Relaxed structures from a DFT study of the reaction In-O-H* + TiCl4 → In-O-TiCl3* + HCl (next cycle's ligand exchange; following O-H* + InMe3 → O-InMe2* + CH4 and then O-InMe2* + H2O → O-InMe(OH)* + CH4 and then O-InMe(OH)* + H2O → O-In(OH)2* + CH4; the grafted In is bonded to one O and one OH of the surface) on α-cristobalite SiO2(101) with 4.9 single silanols per nm²

They can include metastable forms, forms that only their symmetry keeps from distorting, and reference structures, such as a clean host or a free molecule. Many lattices were held, and may come from another functional. Learned potentials proposed many of the starting structures, and made any amorphous part.

A slab (4 Cl, 17 H, 1 In, 66 O, 32 Si and 1 Ti atoms), relaxed in r2SCAN+rVV10 with the first 40 atoms held:
121
Lattice="12.8567 0 0 -2.0524 12.6918 0 0 0 27.5" pbc="T T F"
H 7.08 2.814 6
H 3.353 5.987 6
H -0.375 9.16 6
H 8.755 12.333 6
H 1.73 0.184 6.474
H 10.859 3.357 6.474
H 7.132 6.53 6.474
H 3.405 9.703 6.474
O 5.86 1.102 7.332
O 2.133 4.275 7.332
O 11.262 7.448 7.332
O 7.535 10.621 7.332
Si 6.589 2.542 7.355
Si 2.862 5.715 7.355
Si -0.866 8.888 7.355
Si 8.264 12.061 7.355
Si 2.254 0.294 7.843
O 9.266 0.518 7.774
Si 11.383 3.467 7.843
O 5.539 3.691 7.774
Si 7.656 6.64 7.843
O 1.812 6.864 7.774
Si 3.929 9.813 7.843
O 10.942 10.037 7.774
O 0 2.816 7.898
O 9.129 5.989 7.898
O 5.402 9.162 7.898
O 1.675 12.335 7.898
Si 5.232 0.017 8.345
O 2.383 1.84 8.29
Si 1.505 3.19 8.345
O 11.512 5.013 8.29
Si 10.634 6.363 8.345
O 7.785 8.186 8.29
Si 6.907 9.536 8.345
O 4.058 11.358 8.29
O 7.806 2.577 8.414
O 4.078 5.75 8.414
O 0.351 8.923 8.414
O 9.48 12.096 8.414
Si 1.651 8.07 8.848
Si 9.108 1.719 8.856
O 10.408 2.677 8.868
Si 5.378 4.893 8.856
O 6.682 5.849 8.866
O 2.958 9.019 8.867
Si 10.777 11.236 8.853
O -0.774 12.189 8.867
O 5.225 0.631 9.845
O 1.515 3.834 9.82
O 10.661 7 9.825
O 6.964 10.192 9.814
O 10.544 10.64 10.335
O 8.934 1.142 10.361
O 5.19 4.336 10.361
O 1.449 7.521 10.356
O 0.107 2.129 11.245
O 9.24 5.295 11.23
O 5.512 8.47 11.153
Si 6.291 9.889 11.236
Si 4.555 0.378 11.296
Si 0.865 3.562 11.269
Si 9.999 6.727 11.266
O 1.74 11.641 11.265
O -0.176 4.752 11.614
O 8.955 7.911 11.61
O 5.243 11.074 11.575
O 3.578 1.596 11.687
Si 9.423 1.332 11.897
Si 5.666 4.523 11.901
Si 1.927 7.693 11.887
Si 11.056 10.817 11.862
O -0.336 10.17 12.033
O 7.146 3.924 12.127
O 3.422 7.122 12.102
O 10.895 0.736 12.157
O -1.66 12.378 12.244
O 9.499 2.888 12.309
O 5.784 6.09 12.303
Si 4.974 7.478 12.327
O 5.753 0.358 12.407
Si 12.457 1.085 12.39
O 2.037 3.616 12.372
Si 8.693 4.284 12.383
O 11.161 6.761 12.392
O 2.025 9.236 12.385
O 7.424 9.916 12.386
Si 1.164 10.64 12.424
Si 5.043 12.222 12.686
O 8.368 0.501 12.822
Si 3.337 2.753 12.817
O 4.63 3.735 12.848
Si -0.383 5.886 12.753
O 0.906 6.864 12.826
Si 8.741 9.041 12.754
O 10.013 10.034 12.827
O 5.217 8.28 13.739
O 8.917 4.995 13.834
O 1.305 11.325 13.849
O -0.138 1.743 13.852
H 5.077 10.485 14.134
O 4.743 11.402 14.12
H 0.781 1.728 14.17
H 9.817 4.936 14.187
O -0.744 5.21 14.188
H 6.071 8.125 14.174
O 8.373 8.334 14.172
O 2.944 2.152 14.251
H 8.723 7.45 14.337
H 2.534 8.926 14.287
H -0.245 4.432 14.462
H 3.631 1.65 14.785
O 2.799 9.272 15.157
In 2.764 11.498 15.241
O 4.767 0.813 15.497
Cl 3.093 6.294 15.503
H 5.089 1.109 16.354
Ti 3.399 8.189 16.574
Cl 5.542 8.089 17.06
Cl 3.506 10.764 17.446
Cl 2.1 7.86 18.3

A slab (4 Cl, 17 H, 1 In, 66 O, 32 Si and 1 Ti atoms), relaxed in r2SCAN+rVV10 with the first 40 atoms held:
121
Lattice="12.8567 0 0 -2.0524 12.6918 0 0 0 27.5" pbc="T T F"
H 7.08 2.814 6
H 3.353 5.987 6
H -0.375 9.16 6
H 8.755 12.333 6
H 1.73 0.184 6.474
H 10.859 3.357 6.474
H 7.132 6.53 6.474
H 3.405 9.703 6.474
O 5.86 1.102 7.332
O 2.133 4.275 7.332
O 11.262 7.448 7.332
O 7.535 10.621 7.332
Si 6.589 2.542 7.355
Si 2.862 5.715 7.355
Si -0.866 8.888 7.355
Si 8.264 12.061 7.355
Si 2.254 0.294 7.843
O 9.266 0.518 7.774
Si 11.383 3.467 7.843
O 5.539 3.691 7.774
Si 7.656 6.64 7.843
O 1.812 6.864 7.774
Si 3.929 9.813 7.843
O 10.942 10.037 7.774
O 0 2.816 7.898
O 9.129 5.989 7.898
O 5.402 9.162 7.898
O 1.675 12.335 7.898
Si 5.232 0.017 8.345
O 2.383 1.84 8.29
Si 1.505 3.19 8.345
O 11.512 5.013 8.29
Si 10.634 6.363 8.345
O 7.785 8.186 8.29
Si 6.907 9.536 8.345
O 4.058 11.358 8.29
O 7.806 2.577 8.414
O 4.078 5.75 8.414
O 0.351 8.923 8.414
O 9.48 12.096 8.414
Si 9.111 1.722 8.848
Si 1.645 8.063 8.849
O 10.409 2.679 8.867
Si 5.376 4.893 8.856
O 6.68 5.848 8.866
O 2.953 9.016 8.867
Si 10.779 11.237 8.851
O -0.773 12.192 8.865
O 1.534 3.853 9.809
O 10.651 7.013 9.82
O 6.952 10.149 9.839
O 5.241 0.619 9.856
O 8.948 1.142 10.35
O 1.402 7.464 10.325
O 10.568 10.656 10.339
O 5.185 4.321 10.355
O 0.136 2.135 11.209
O 9.213 5.346 11.236
Si 4.57 0.373 11.305
Si 0.879 3.575 11.251
Si 10.001 6.763 11.272
O 5.501 8.485 11.264
Si 6.317 9.877 11.292
O 1.756 11.643 11.302
O -0.177 4.744 11.6
O 8.984 7.964 11.631
O 5.304 11.108 11.615
O 3.597 1.591 11.7
Si 1.927 7.631 11.845
Si 9.472 1.378 11.866
Si 5.681 4.518 11.887
Si 11.095 10.847 11.859
O 3.399 6.976 11.974
O -0.313 10.162 12.034
O 10.931 0.754 12.128
O 7.156 3.895 12.09
O 9.555 2.937 12.248
O 2.079 9.189 12.239
O -1.596 12.411 12.227
O 5.791 6.078 12.294
Si 4.904 7.43 12.342
O 5.752 0.338 12.449
Si 12.494 1.102 12.362
O 2.051 3.618 12.356
Si 8.692 4.302 12.365
O 11.173 6.762 12.383
O 7.447 9.9 12.442
Si 1.214 10.551 12.393
Si -0.385 5.873 12.747
Si 5.109 12.281 12.684
O 8.403 0.59 12.81
Si 3.351 2.768 12.807
O 0.908 6.841 12.82
Si 8.809 9.078 12.804
O 10.036 10.125 12.836
O 4.653 3.73 12.853
O -0.124 1.783 13.82
O 8.849 4.968 13.839
O 5.013 8.177 13.779
O 1.354 11.135 13.878
H 0.785 1.76 14.161
O 2.946 2.171 14.246
H 9.751 5.052 14.182
O -0.741 5.169 14.17
O 4.822 11.605 14.187
H 8.282 7.551 14.346
O 8.717 8.406 14.267
H -0.354 4.306 14.355
H 4.442 7.849 14.491
H 5.442 10.957 14.578
H 3.629 1.837 14.882
In 2.8 11.777 15.053
O 4.707 0.956 15.72
Cl 2.577 7.516 15.791
H 2.78 8.746 16.182
Cl 6.464 9.939 16.374
H 5.268 1.159 16.477
O 3.344 10.419 16.531
Ti 4.701 10.491 17.605
Cl 4.888 12.61 18.208
Cl 4.399 9.113 19.276

A slab (4 Cl, 17 H, 1 In, 66 O, 32 Si and 1 Ti atoms), relaxed in r2SCAN+rVV10 with the first 40 atoms held:
121
Lattice="12.8567 0 0 -2.0524 12.6918 0 0 0 27.5" pbc="T T F"
H 7.08 2.814 6
H 3.353 5.987 6
H -0.375 9.16 6
H 8.755 12.333 6
H 1.73 0.184 6.474
H 10.859 3.357 6.474
H 7.132 6.53 6.474
H 3.405 9.703 6.474
O 5.86 1.102 7.332
O 2.133 4.275 7.332
O 11.262 7.448 7.332
O 7.535 10.621 7.332
Si 6.589 2.542 7.355
Si 2.862 5.715 7.355
Si -0.866 8.888 7.355
Si 8.264 12.061 7.355
Si 2.254 0.294 7.843
O 9.266 0.518 7.774
Si 11.383 3.467 7.843
O 5.539 3.691 7.774
Si 7.656 6.64 7.843
O 1.812 6.864 7.774
Si 3.929 9.813 7.843
O 10.942 10.037 7.774
O 0 2.816 7.898
O 9.129 5.989 7.898
O 5.402 9.162 7.898
O 1.675 12.335 7.898
Si 5.232 0.017 8.345
O 2.383 1.84 8.29
Si 1.505 3.19 8.345
O 11.512 5.013 8.29
Si 10.634 6.363 8.345
O 7.785 8.186 8.29
Si 6.907 9.536 8.345
O 4.058 11.358 8.29
O 7.806 2.577 8.414
O 4.078 5.75 8.414
O 0.351 8.923 8.414
O 9.48 12.096 8.414
Si 1.651 8.066 8.849
Si 9.11 1.72 8.851
O 10.408 2.678 8.866
Si 5.379 4.893 8.853
O 6.679 5.852 8.865
O 2.956 9.02 8.866
Si 10.776 11.235 8.851
O -0.776 12.189 8.866
O 5.237 0.64 9.84
O 1.515 3.827 9.827
O 10.657 7.013 9.821
O 6.942 10.185 9.823
O 1.458 7.476 10.339
O 10.535 10.634 10.329
O 8.944 1.137 10.352
O 5.202 4.323 10.354
O 9.206 5.338 11.223
O 5.473 8.521 11.213
O 1.701 11.69 11.248
Si 4.542 0.406 11.282
O 0.097 2.155 11.271
Si 0.867 3.582 11.284
Si 9.988 6.756 11.26
Si 6.271 9.929 11.257
O 3.583 1.647 11.646
O -0.159 4.787 11.623
O 8.955 7.953 11.6
O 5.255 11.138 11.604
Si 11.065 10.819 11.849
Si 9.444 1.364 11.879
Si 5.684 4.529 11.888
Si 1.933 7.705 11.869
O -0.334 10.155 12.006
O 7.157 3.922 12.135
O 3.411 7.086 12.107
O 10.898 0.738 12.16
O 2.073 9.267 12.237
O -1.644 12.384 12.209
O 9.542 2.927 12.251
O 5.81 6.106 12.253
Si 4.952 7.462 12.327
O 5.721 0.385 12.414
Si 12.464 1.081 12.393
O 2.033 3.623 12.4
Si 8.704 4.302 12.371
O 11.14 6.774 12.393
O 7.41 9.942 12.406
Si 1.176 10.621 12.373
Si 8.739 9.075 12.749
Si 5.042 12.305 12.695
O 8.362 0.588 12.817
Si 3.354 2.774 12.807
O 4.635 3.772 12.845
Si -0.384 5.929 12.754
O 0.89 6.921 12.821
O 10.013 10.063 12.83
O 8.939 4.985 13.832
O 5.179 8.178 13.798
O 1.307 11.254 13.821
O -0.137 1.692 13.874
H 0.778 1.674 14.194
O 3.022 2.127 14.239
H 9.842 4.926 14.179
O -0.745 5.264 14.195
H 6.075 8.089 14.162
O 8.358 8.363 14.166
O 4.772 11.565 14.173
H 8.793 7.529 14.379
H 5.375 10.841 14.387
H -0.135 4.627 14.577
H 3.736 1.643 14.743
H 3.942 8.911 14.794
In 2.708 11.493 15.227
O 3.373 9.39 15.444
O 4.931 0.802 15.495
Cl 2.947 6.452 15.607
Cl 0.132 8.231 16.068
H 4.999 1.048 16.423
Ti 2.259 8.322 16.57
Cl 1.873 10.755 17.42
Cl 2.749 7.832 18.652

A slab (4 Cl, 17 H, 1 In, 66 O, 32 Si and 1 Ti atoms), relaxed in r2SCAN+rVV10 with the first 40 atoms held:
121
Lattice="12.8567 0 0 -2.0524 12.6918 0 0 0 27.5" pbc="T T F"
H 7.08 2.814 6
H 3.353 5.987 6
H -0.375 9.16 6
H 8.755 12.333 6
H 1.73 0.184 6.474
H 10.859 3.357 6.474
H 7.132 6.53 6.474
H 3.405 9.703 6.474
O 5.86 1.102 7.332
O 2.133 4.275 7.332
O 11.262 7.448 7.332
O 7.535 10.621 7.332
Si 6.589 2.542 7.355
Si 2.862 5.715 7.355
Si -0.866 8.888 7.355
Si 8.264 12.061 7.355
Si 2.254 0.294 7.843
O 9.266 0.518 7.774
Si 11.383 3.467 7.843
O 5.539 3.691 7.774
Si 7.656 6.64 7.843
O 1.812 6.864 7.774
Si 3.929 9.813 7.843
O 10.942 10.037 7.774
O 0 2.816 7.898
O 9.129 5.989 7.898
O 5.402 9.162 7.898
O 1.675 12.335 7.898
Si 5.232 0.017 8.345
O 2.383 1.84 8.29
Si 1.505 3.19 8.345
O 11.512 5.013 8.29
Si 10.634 6.363 8.345
O 7.785 8.186 8.29
Si 6.907 9.536 8.345
O 4.058 11.358 8.29
O 7.806 2.577 8.414
O 4.078 5.75 8.414
O 0.351 8.923 8.414
O 9.48 12.096 8.414
Si 1.645 8.066 8.848
Si 10.778 11.236 8.849
Si 9.11 1.721 8.853
O 10.409 2.678 8.866
Si 5.378 4.893 8.853
O 6.679 5.852 8.867
O 2.957 9.013 8.868
O -0.774 12.191 8.866
O 5.251 0.641 9.84
O 1.53 3.831 9.823
O 10.666 7.014 9.818
O 6.946 10.147 9.842
O 1.402 7.484 10.332
O 10.543 10.642 10.328
O 8.947 1.149 10.36
O 5.197 4.324 10.354
O 0.121 2.13 11.24
O 9.224 5.327 11.207
O 1.772 11.633 11.229
Si 4.571 0.372 11.283
Si 0.884 3.56 11.274
Si 10.006 6.747 11.26
O 5.473 8.523 11.295
Si 6.319 9.905 11.302
O -0.154 4.748 11.622
O 8.975 7.937 11.614
O 5.316 11.13 11.641
O 3.584 1.586 11.664
Si 11.093 10.82 11.842
Si 9.46 1.371 11.884
Si 5.683 4.504 11.889
Si 1.919 7.662 11.852
O 3.394 7.006 11.981
O -0.304 10.152 11.97
O 10.916 0.74 12.148
O 7.167 3.913 12.112
O -1.616 12.383 12.217
O 9.559 2.933 12.269
O 5.783 6.072 12.302
Si 4.907 7.42 12.327
O 2.083 9.213 12.271
O 5.751 0.366 12.416
Si 12.483 1.076 12.378
O 2.051 3.59 12.387
Si 8.71 4.304 12.36
O 11.165 6.751 12.386
O 7.462 9.904 12.442
Si 1.208 10.589 12.359
Si 5.078 12.301 12.717
O 8.386 0.6 12.835
Si 3.361 2.732 12.806
O 4.654 3.714 12.841
Si -0.378 5.886 12.757
O 0.905 6.869 12.828
Si 8.805 9.046 12.789
O 10.054 10.069 12.826
O -0.121 1.722 13.848
O 8.916 5.014 13.814
O 5.037 8.112 13.821
O 1.319 11.258 13.794
H 0.79 1.68 14.179
O 3.015 2.108 14.245
H 9.817 4.974 14.171
O -0.746 5.202 14.187
O 8.606 8.339 14.229
O 4.792 11.581 14.201
H 8.711 7.381 14.271
H -0.255 4.416 14.454
H 5.181 7.473 14.532
H 5.41 10.883 14.457
H 3.812 8.981 14.71
H 3.734 1.648 14.766
In 2.7 11.534 15.211
O 3.315 9.441 15.429
O 4.937 0.832 15.517
Cl 3.046 6.505 15.704
Cl 0.135 8.175 16.062
H 4.989 1.062 16.451
Ti 2.233 8.383 16.603
Cl 1.818 10.79 17.404
Cl 2.673 7.911 18.701

A slab (4 Cl, 17 H, 1 In, 66 O, 32 Si and 1 Ti atoms), relaxed in r2SCAN+rVV10 with the first 40 atoms held:
121
Lattice="12.8567 0 0 -2.0524 12.6918 0 0 0 27.5" pbc="T T F"
H 7.08 2.814 6
H 3.353 5.987 6
H -0.375 9.16 6
H 8.755 12.333 6
H 1.73 0.184 6.474
H 10.859 3.357 6.474
H 7.132 6.53 6.474
H 3.405 9.703 6.474
O 5.86 1.102 7.332
O 2.133 4.275 7.332
O 11.262 7.448 7.332
O 7.535 10.621 7.332
Si 6.589 2.542 7.355
Si 2.862 5.715 7.355
Si -0.866 8.888 7.355
Si 8.264 12.061 7.355
Si 2.254 0.294 7.843
O 9.266 0.518 7.774
Si 11.383 3.467 7.843
O 5.539 3.691 7.774
Si 7.656 6.64 7.843
O 1.812 6.864 7.774
Si 3.929 9.813 7.843
O 10.942 10.037 7.774
O 0 2.816 7.898
O 9.129 5.989 7.898
O 5.402 9.162 7.898
O 1.675 12.335 7.898
Si 5.232 0.017 8.345
O 2.383 1.84 8.29
Si 1.505 3.19 8.345
O 11.512 5.013 8.29
Si 10.634 6.363 8.345
O 7.785 8.186 8.29
Si 6.907 9.536 8.345
O 4.058 11.358 8.29
O 7.806 2.577 8.414
O 4.078 5.75 8.414
O 0.351 8.923 8.414
O 9.48 12.096 8.414
Si 9.107 1.72 8.849
Si 5.379 4.892 8.848
Si 10.777 11.237 8.849
O 10.41 2.674 8.867
O 6.68 5.848 8.866
Si 1.652 8.066 8.854
O 2.954 9.023 8.865
O -0.775 12.193 8.867
O 5.268 0.661 9.825
O 1.528 3.813 9.835
O 10.65 7.011 9.823
O 6.907 10.184 9.826
O 8.93 1.127 10.344
O 5.188 4.288 10.332
O 1.477 7.481 10.35
O 10.553 10.651 10.334
O 1.772 11.684 11.227
Si 4.586 0.412 11.262
O 0.105 2.186 11.329
Si 0.896 3.599 11.299
O 9.271 5.346 11.29
Si 10.021 6.78 11.291
O 5.507 8.518 11.292
Si 6.298 9.924 11.295
O 3.581 1.63 11.598
O -0.102 4.816 11.64
O 8.991 7.973 11.643
O 5.271 11.125 11.683
Si 5.738 4.504 11.841
Si -1.747 10.826 11.844
Si 9.457 1.349 11.859
Si 1.997 7.694 11.872
O 7.202 3.855 12.028
O -0.278 10.18 11.967
O 10.908 0.68 12.094
O 3.459 7.05 12.094
O 9.601 2.908 12.226
O 5.861 6.068 12.192
O 2.131 9.263 12.239
O -1.608 12.394 12.229
Si 1.236 10.616 12.343
O 5.76 0.446 12.391
Si 12.454 1.065 12.376
O 2.08 3.615 12.407
Si 8.726 4.266 12.372
O 11.211 6.817 12.385
Si 5.007 7.425 12.394
O 7.484 9.977 12.388
Si 3.419 2.774 12.736
Si 5.055 12.33 12.727
O 8.391 0.599 12.832
O 4.708 3.73 12.824
Si -0.335 5.96 12.77
Si 8.797 9.108 12.795
O 10.088 10.081 12.847
O 0.951 6.938 12.851
O 1.364 11.273 13.791
O -0.125 1.718 13.851
O 8.805 4.857 13.874
O 5.337 7.958 13.876
O 3.254 2.076 14.207
H 9.668 5.106 14.225
O -0.683 5.278 14.204
O 4.717 11.715 14.238
O 8.599 8.475 14.265
H 2.355 1.776 14.405
H 7.75 8.043 14.425
H 4.733 8.513 14.436
H -0.178 4.505 14.474
H 12.57 1.169 14.626
H 5.289 11.012 14.582
H 4.329 1.111 15.261
In 2.711 11.085 15.252
O 3.973 9.504 15.492
O 4.522 0.44 15.963
H 3.772 9.01 16.293
Cl 1.244 0.505 16.882
Cl 3.54 2.901 17.345
Cl 1.554 10.816 17.419
Ti 3.369 0.711 17.461
Cl 3.828 0.487 19.596

A slab (4 Cl, 17 H, 1 In, 66 O, 32 Si and 1 Ti atoms), relaxed in r2SCAN+rVV10 with the first 40 atoms held:
121
Lattice="12.8567 0 0 -2.0524 12.6918 0 0 0 27.5" pbc="T T F"
H 7.08 2.814 6
H 3.353 5.987 6
H -0.375 9.16 6
H 8.755 12.333 6
H 1.73 0.184 6.474
H 10.859 3.357 6.474
H 7.132 6.53 6.474
H 3.405 9.703 6.474
O 5.86 1.102 7.332
O 2.133 4.275 7.332
O 11.262 7.448 7.332
O 7.535 10.621 7.332
Si 6.589 2.542 7.355
Si 2.862 5.715 7.355
Si -0.866 8.888 7.355
Si 8.264 12.061 7.355
Si 2.254 0.294 7.843
O 9.266 0.518 7.774
Si 11.383 3.467 7.843
O 5.539 3.691 7.774
Si 7.656 6.64 7.843
O 1.812 6.864 7.774
Si 3.929 9.813 7.843
O 10.942 10.037 7.774
O 0 2.816 7.898
O 9.129 5.989 7.898
O 5.402 9.162 7.898
O 1.675 12.335 7.898
Si 5.232 0.017 8.345
O 2.383 1.84 8.29
Si 1.505 3.19 8.345
O 11.512 5.013 8.29
Si 10.634 6.363 8.345
O 7.785 8.186 8.29
Si 6.907 9.536 8.345
O 4.058 11.358 8.29
O 7.806 2.577 8.414
O 4.078 5.75 8.414
O 0.351 8.923 8.414
O 9.48 12.096 8.414
Si 1.65 8.066 8.85
Si 9.11 1.72 8.851
O 10.408 2.679 8.867
Si 5.379 4.893 8.853
O 6.679 5.852 8.865
O 2.956 9.02 8.866
Si 10.776 11.235 8.851
O -0.775 12.19 8.867
O 5.237 0.639 9.841
O 1.516 3.826 9.827
O 10.657 7.011 9.822
O 6.942 10.187 9.822
O 1.459 7.475 10.339
O 10.537 10.636 10.33
O 8.944 1.137 10.351
O 5.201 4.32 10.352
O 9.203 5.342 11.227
O 5.473 8.524 11.21
Si 4.541 0.41 11.283
O 0.095 2.16 11.275
Si 0.868 3.586 11.285
Si 9.988 6.758 11.262
Si 6.271 9.932 11.256
O 1.697 11.695 11.253
O 3.586 1.653 11.646
O -0.155 4.794 11.621
O 8.958 7.959 11.602
O 5.256 11.142 11.603
Si 9.444 1.365 11.876
Si 5.684 4.528 11.885
Si 1.935 7.707 11.868
Si 11.068 10.823 11.85
O -0.334 10.157 12.01
O 7.156 3.919 12.132
O 3.412 7.087 12.107
O 10.898 0.737 12.157
O 9.544 2.929 12.246
O 5.813 6.106 12.244
O 2.077 9.27 12.23
O -1.642 12.388 12.209
Si 4.954 7.462 12.322
O 5.721 0.386 12.415
Si 12.462 1.084 12.394
O 2.033 3.626 12.401
Si 8.703 4.301 12.371
O 11.141 6.775 12.395
O 7.41 9.946 12.405
Si 1.178 10.621 12.376
Si 8.74 9.081 12.749
Si 5.043 12.307 12.696
O 8.362 0.591 12.816
Si 3.355 2.777 12.808
O 4.635 3.777 12.846
Si -0.381 5.932 12.756
O 0.89 6.928 12.823
O 10.013 10.069 12.831
O 8.934 4.977 13.835
O 5.184 8.174 13.794
O 1.31 11.245 13.828
O -0.146 1.692 13.877
H 0.769 1.676 14.199
O 3.023 2.129 14.239
H 9.835 4.914 14.185
O -0.738 5.262 14.194
H 6.082 8.09 14.155
O 8.354 8.374 14.168
O 4.778 11.569 14.174
H 8.807 7.554 14.399
H 5.394 10.861 14.402
H -0.134 4.608 14.561
H 3.737 1.641 14.741
H 3.96 8.908 14.777
In 2.715 11.484 15.231
O 3.388 9.381 15.43
O 4.926 0.797 15.489
Cl 2.972 6.437 15.588
Cl 0.166 8.199 16.134
H 5.008 1.051 16.414
Ti 2.306 8.301 16.572
Cl 1.921 10.745 17.436
Cl 2.866 7.816 18.638

A slab (3 Cl, 16 H, 1 In, 66 O, 32 Si and 1 Ti atoms), relaxed in r2SCAN+rVV10 with the first 40 atoms held:
119
Lattice="12.8567 0 0 -2.0524 12.6918 0 0 0 27.5" pbc="T T F"
H 7.08 2.814 6
H 3.353 5.987 6
H -0.375 9.16 6
H 8.755 12.333 6
H 1.73 0.184 6.474
H 10.859 3.357 6.474
H 7.132 6.53 6.474
H 3.405 9.703 6.474
O 5.86 1.102 7.332
O 2.133 4.275 7.332
O 11.262 7.448 7.332
O 7.535 10.621 7.332
Si 6.589 2.542 7.355
Si 2.862 5.715 7.355
Si -0.866 8.888 7.355
Si 8.264 12.061 7.355
Si 2.254 0.294 7.843
O 9.266 0.518 7.774
Si 11.383 3.467 7.843
O 5.539 3.691 7.774
Si 7.656 6.64 7.843
O 1.812 6.864 7.774
Si 3.929 9.813 7.843
O 10.942 10.037 7.774
O 0 2.816 7.898
O 9.129 5.989 7.898
O 5.402 9.162 7.898
O 1.675 12.335 7.898
Si 5.232 0.017 8.345
O 2.383 1.84 8.29
Si 1.505 3.19 8.345
O 11.512 5.013 8.29
Si 10.634 6.363 8.345
O 7.785 8.186 8.29
Si 6.907 9.536 8.345
O 4.058 11.358 8.29
O 7.806 2.577 8.414
O 4.078 5.75 8.414
O 0.351 8.923 8.414
O 9.48 12.096 8.414
Si 9.11 1.722 8.847
Si 1.646 8.063 8.85
Si 10.78 11.238 8.85
O 10.409 2.679 8.866
Si 5.376 4.892 8.854
O 6.679 5.848 8.866
O 2.954 9.017 8.868
O -0.772 12.192 8.865
O 5.248 0.631 9.849
O 1.542 3.857 9.807
O 10.648 7.008 9.824
O 6.939 10.151 9.84
O 8.952 1.136 10.348
O 5.181 4.307 10.348
O 1.411 7.468 10.33
O 10.569 10.661 10.339
O 0.143 2.145 11.203
Si 0.889 3.583 11.249
Si 4.585 0.38 11.3
O 9.207 5.368 11.269
Si 10.008 6.776 11.286
O 5.497 8.502 11.292
Si 6.319 9.893 11.302
O 1.789 11.641 11.292
O -0.161 4.757 11.597
O 9.007 7.991 11.643
O 5.31 11.122 11.642
O 3.595 1.586 11.693
Si 1.94 7.636 11.849
Si 9.486 1.384 11.858
Si 5.688 4.497 11.875
Si -1.741 10.856 11.852
O 3.411 6.978 11.98
O -0.291 10.173 12.009
O 10.943 0.755 12.121
O 7.162 3.87 12.071
O 9.576 2.946 12.224
O 2.096 9.193 12.245
O -1.577 12.422 12.218
O 5.803 6.061 12.274
Si 4.922 7.413 12.345
O 5.77 0.37 12.437
Si 12.505 1.108 12.354
O 2.062 3.622 12.353
Si 8.69 4.294 12.371
O 11.189 6.769 12.388
O 7.463 9.923 12.437
Si 1.232 10.56 12.385
Si 5.118 12.309 12.698
O 8.421 0.607 12.818
Si 3.355 2.76 12.802
Si -0.37 5.878 12.752
O 0.923 6.852 12.832
Si 8.826 9.11 12.809
O 10.068 10.136 12.843
O 4.664 3.715 12.851
O -0.114 1.794 13.811
O 5.063 8.125 13.799
O 8.805 4.907 13.866
O 1.358 11.158 13.863
H 0.796 1.77 14.152
O 2.947 2.166 14.24
H 9.692 5.091 14.205
O -0.712 5.159 14.168
O 4.825 11.671 14.217
H -0.381 4.264 14.305
O 8.733 8.465 14.285
H 8.001 7.87 14.472
H 4.765 7.643 14.584
H 5.482 11.103 14.675
H 3.617 1.769 14.855
In 2.801 11.714 15.088
O 4.626 0.882 15.789
H 5.404 1.27 16.2
Cl 6.469 10.019 16.347
O 3.339 10.317 16.483
Cl 4.182 7.215 16.769
Ti 4.528 9.364 17.245
Cl 4.502 9.723 19.406

A slab (3 Cl, 16 H, 1 In, 66 O, 32 Si and 1 Ti atoms), relaxed in r2SCAN+rVV10 with the first 40 atoms held:
119
Lattice="12.8567 0 0 -2.0524 12.6918 0 0 0 27.5" pbc="T T F"
H 7.08 2.814 6
H 3.353 5.987 6
H -0.375 9.16 6
H 8.755 12.333 6
H 1.73 0.184 6.474
H 10.859 3.357 6.474
H 7.132 6.53 6.474
H 3.405 9.703 6.474
O 5.86 1.102 7.332
O 2.133 4.275 7.332
O 11.262 7.448 7.332
O 7.535 10.621 7.332
Si 6.589 2.542 7.355
Si 2.862 5.715 7.355
Si -0.866 8.888 7.355
Si 8.264 12.061 7.355
Si 2.254 0.294 7.843
O 9.266 0.518 7.774
Si 11.383 3.467 7.843
O 5.539 3.691 7.774
Si 7.656 6.64 7.843
O 1.812 6.864 7.774
Si 3.929 9.813 7.843
O 10.942 10.037 7.774
O 0 2.816 7.898
O 9.129 5.989 7.898
O 5.402 9.162 7.898
O 1.675 12.335 7.898
Si 5.232 0.017 8.345
O 2.383 1.84 8.29
Si 1.505 3.19 8.345
O 11.512 5.013 8.29
Si 10.634 6.363 8.345
O 7.785 8.186 8.29
Si 6.907 9.536 8.345
O 4.058 11.358 8.29
O 7.806 2.577 8.414
O 4.078 5.75 8.414
O 0.351 8.923 8.414
O 9.48 12.096 8.414
Si 9.111 1.722 8.848
O 10.409 2.678 8.866
Si 5.378 4.893 8.855
O 6.68 5.849 8.865
Si 1.649 8.064 8.852
O 2.954 9.02 8.867
Si 10.778 11.236 8.853
O -0.774 12.19 8.867
O 5.23 0.632 9.847
O 1.525 3.847 9.813
O 10.675 7.017 9.815
O 6.928 10.165 9.834
O 1.439 7.471 10.338
O 10.547 10.656 10.34
O 8.947 1.15 10.354
O 5.196 4.315 10.354
O 0.124 2.15 11.238
O 9.191 5.362 11.203
Si 9.989 6.772 11.247
Si 4.545 0.406 11.293
Si 0.869 3.59 11.259
O 5.453 8.525 11.263
Si 6.276 9.914 11.284
O 1.712 11.685 11.292
O -0.18 4.774 11.592
O 8.972 7.981 11.568
O 5.284 11.153 11.626
O 3.581 1.637 11.672
Si 9.457 1.399 11.872
Si 5.679 4.537 11.886
Si 1.925 7.676 11.871
Si 11.061 10.839 11.867
O -0.34 10.173 12.038
O 7.154 3.924 12.127
O 3.396 7.047 12.083
O 10.91 0.774 12.158
O 9.553 2.963 12.241
O 2.057 9.241 12.239
O -1.643 12.402 12.241
O 5.801 6.106 12.251
O 5.729 0.384 12.427
Si 12.476 1.11 12.384
O 2.039 3.653 12.365
Si 8.696 4.329 12.355
O 11.137 6.773 12.386
Si 4.924 7.458 12.376
O 7.421 9.929 12.425
Si 1.18 10.597 12.392
Si -0.4 5.903 12.738
Si 5.075 12.329 12.696
O 8.376 0.633 12.82
Si 3.342 2.794 12.801
O 0.877 6.891 12.825
Si 8.756 9.064 12.757
O 10.008 10.084 12.839
O 4.642 3.761 12.852
O -0.123 1.779 13.843
O 8.927 5.025 13.812
O 5.058 8.121 13.852
O 1.315 11.199 13.865
H 0.795 1.765 14.163
O 2.938 2.179 14.231
H 9.834 4.979 14.152
O -0.766 5.187 14.155
H 8.745 7.382 14.239
O 8.462 8.301 14.158
O 4.783 11.679 14.205
H 5.937 8.154 14.253
H -0.331 4.352 14.362
H 5.454 11.14 14.681
H 3.602 1.765 14.843
In 2.771 11.674 15.115
O 4.598 0.863 15.761
Cl 6.486 10.04 16.221
H 5.311 1.218 16.3
O 3.332 10.268 16.472
Cl 4.286 7.262 17.191
Ti 4.589 9.435 17.28
Cl 4.694 10.146 19.353
